Simulation summary

- TiGeSi, (010) film, about 9 Å thick (on the ordered crystal's own axes): GGA-PBEsol density of states within about 0.2 eV of the Fermi energy 0.857 states/eV per atom
- NbSi2, (0001)-oriented film, with a thickness of about 9 Å: GGA-PBE density of states within about 0.2 eV of the Fermi energy 0.766 states/eV per atom
- tetragonal HfZrN2 [P4/mmm], (110)-oriented surface, 6.8 Å thin film: GGA-PBEsol density of states within about 0.2 eV of the Fermi energy 0.348 states/eV per atom
- Ir, (111)-oriented film, t ≈ 11 Å, outermost Ir atoms replaced with Ru: RPBE density of states within about 0.2 eV of the Fermi energy 1.189 states/eV per atom
- monoclinic WMoC2S2 [Cm], (010)-oriented surface, 3.7 Å thin film: GGA-PBE density of states within about 0.2 eV of the Fermi energy 0.514 states/eV per atom
- orthorhombic ZrTi2N3 [Immm]: GGA-PBE density of states within about 0.2 eV of the Fermi energy 0.430 states/eV per atom, polycrystalline shear modulus in the Voigt-Reuss-Hill approximation 161.1 GPa, Hill-averaged Young's modulus 399.9 GPa, ν_VRH 0.241, longitudinal sound velocity v_l (polycrystalline) 8.858 km s⁻¹, S-wave velocity of the polycrystalline material 5.172 km s⁻¹
- hexagonal SrAlSi [P-6m2], (11-20)-oriented surface, 4.2 Å thin film: r²SCAN+D4 (remark: doubtful) density of states within about 0.2 eV of the Fermi energy 1.093 states/eV per atom
- B1 ZrN, (001)-oriented surface, 6.9 Å thin film: GGA-PBE density of states within about 0.2 eV of the Fermi energy 0.325 states/eV per atom
- FeB-type YNi, (010)-oriented surface, 4.1 Å thin film: r²SCAN (remark: doubtful) density of states within about 0.2 eV of the Fermi energy 0.439 states/eV per atom
- AuCu2Sn [Ama2], (100) surface, 8.7 Å film: GGA-PBE density of states within about 0.2 eV of the Fermi energy 0.262 states/eV per atom
- trigonal TaNbC [P3m1]: GGA-PBE density of states within about 0.2 eV of the Fermi energy 0.291 states/eV per atom
- trigonal FeCo2 [P-3m1], (0001)-oriented surface, 18.5 Å thin film: GGA-PBEsol density of states within about 0.2 eV of the Fermi energy 1.200 states/eV per atom, spin polarization around the Fermi energy -72.43 %, maximum site-projected spin moment 2.572 Bohr magnetons